DFT results

Task: estimate the GW (G0W0 from PBEsol) result for ordered Sc0.25In0.5Al0.25N in P2/m, No. 10.
Answer: computed energy gap 1.7 eV

Task: estimate the DFT (LDA) result for La4N3F3 in P2/m, No. 10.
Answer: computed energy gap 1.3 eV